Computed values

Formula, Case, Functional, Remark, Result
amorphous SiO2 with 4.1 OH per nm², "surface O atom (bonded to Si, and to Si of the adsorbate; 0.4 Å below the adsorbate-free surface's top heavy atom) beside the adsorbed product of the step O-H* + Si(nPr)Cl3 → O-SiCl3* + C3H8, coverage 0.69 per nm²", r2SCAN ΔSCF on r2SCAN+rVV10 geometries, "its lab check passed, but had no case like this; one small patch, and a learned potential made the glass; the surface is metastable, as it has a lower form; the product may have lower forms", O 1s core-electron binding energy (CEBE) from the adsorbate-free substrate's vacuum level on a scale anchored to one measured line 538.54 eV; O 1s core-level shift with respect to the substrate line 0.34 eV; O 1s initial-state shift vs. the substrate line 0.32 eV; final-state contribution to the O 1s core-level shift relative to the substrate peak 0.02 eV
pristine (0001) facet of α-phase Al2O3, "surface O atom (bonded to 5 Al; 2.2 Å below the adsorbate-free surface's top heavy atom) beside reacted ZnMe2 (split into CH3Zn (on O) and CH3 (on Al)), coverage 0.73 per nm²", HSE06 ΔSCF on r2SCAN+rVV10 geometries, "its lab check passed, but had no case like this; other products may be lower", O 1s core-electron binding energy (CEBE) from the adsorbate-free substrate's vacuum level on a scale anchored to one measured line 535.56 eV; O 1s core-level shift with respect to the substrate line 0.33 eV